At the PBEsol level, the band of the Si-O stretch of O bonded to Al and Si (mixed with the Al-O stretch of O bonded to Al and Si; one mode per cell) at the reacting site after the step O-SiMe3* + AlMe3 → O-AlMe2* + SiMe4 (earlier: SiMe3(NMe2) binds at O-H and loses NMe2 as HNMe2) on hydroxylated α-cristobalite SiO2(101) (single silanols, 4.9 OH/nm²) (slab model with a cell area of 1.6 nm²) (remark: the product may have lower forms) shows an average length of the stretching bonds of 1.596 Å.